{"formula": "bare Cu(111) surface versus a methylated amorphous SiO₂ surface used to model SiOCH, with 2.8 Si-CH₃ and 1.4 OH per nm²", "case": "initial uptake of tetraisopropoxohafnium with no inhibitor, precursor partial pressure 10 Pa", "xc": "transition-state theory on optB88-vdW//r2SCAN+rVV10 (no better than guessing on published processes)", "remark": "r2SCAN+rVV10 missed its lab check on sticking probabilities; first steps on ideal surfaces, not a film's selectivity; one patch of a glass that a learned potential made; the limits are for a further step that takes 1 s or no time; the slab may have a lower form; this approach missed its lab check on selectivity; uptake on Cu(111) may be too high", "lower limit of log_10[R_uptake(Cu(111))/R_uptake(SiOCH)] at 250 °C": -1.0, "lower limit of log_10[R_uptake(Cu(111))/R_uptake(SiOCH)] at 350 °C": -2.1, "upper estimate of log10 of the uptake rate on Cu(111) relative to SiOCH at 250 °C": 0.0, "upper estimate of log10 of the uptake rate on Cu(111) relative to SiOCH at 350 °C": -0.1}